Computed values

Crystal, Space group, Case, Theory, Electronic DOS in a window of about ±0.2 eV centered on the Fermi energy [states/eV per atom]
CaPd4Bi2, P42/mnm, "(100) surface, 4.0 Å film", PBEsol, 0.866
TaNbCrRu, -, "(110) film, about 11 Å thick", r2SCAN, 0.849
tetragonal BCaCo2P(1 0 0) slab, I4mm, 7.2 Å thick layer, LDA, 0.531
tetragonal HfMgSc, P4/nmm, -, r2SCAN, 0.853